First-principles data

[DD-r2SCANH] M'-LuTaO4 (#13): computed widest DOS gap near the Fermi level EF = 6.673 eV, computed energy separation between the highest filled and lowest empty states = 6.673 eV
[PBEsol] HfZrBi (I4mm), (110) surface, 7.9 Å film: near-Fermi-level density of states (DOS, window half-width ≈ 0.2 eV) = 1.194 states/eV per atom